Compound & Space group & Theory & Result \\
\hline
Bi$_{2}$BrO$_{4}$Y & P4/mmm, #123 & r2SCAN with spin–orbit coupling & undoped carriers of each sign (900 K) 3.9e+15 per cm³ \\
ordered Ga$_{0.8}$Al$_{0.2}$Sb & R3m, #160 & HSE06 with spin–orbit coupling & undoped carriers of each sign (600 K) 5e+15 per cm³; undoped carriers of each sign (900 K) 1.7e+17 per cm³ \\